Compound	Symmetry	Case	Theory	Specific surface energy [J/m^2]
GeHfO4	Cmmm	(100) surface, 13.1 Å film	PET-OMat-S (machine-learned potential)	0.80
Al2 Ga1 In1 P4	R3m	(11-20) facet, 3.9 Å thick film	PET-OMAD-S (machine-learned potential)	0.73
Cd2 Se1 Te1	P3m1	(11-20) facet, 8.9 Å thick film	DFT (PBE)	0.21
PdNiSi2	Pmn21	(100) surface, 8.5 Å film	DFT (PBEsol)	1.82